Crystal & Case & Theory & Ru-O distance in the transition state (breaking bond) [Å] & Magnitude of the transition state's imaginary frequency (rigid slab) [cm-1] & Net Bader charge on the adsorbate in the transition state [e] & Zero-point correction to the forward barrier [eV] \\
\hline
*RuO$_2$ → *RuO + *O on Ru(0001) predosed with nitrogen to 5.9 atoms nm⁻² & 1.02 nm² cell & rev-vdW-DF2 & 2.23 & 174 & -0.29 & -0.02 \\